DFT results

We ran SevenNet-l3i5 (machine-learned potential) on HgInSbSe (space group R3m) (remark: without LO-TO splitting) and found that its highest Γ-point phonon frequency is 189 1/cm. We ran SevenNet-0+D3(BJ) (machine-learned potential) on Na₄SrTe₂F₂ (space group P4/mmm) (remark: without LO-TO splitting) and found that its highest Γ-point phonon frequency is 204 1/cm.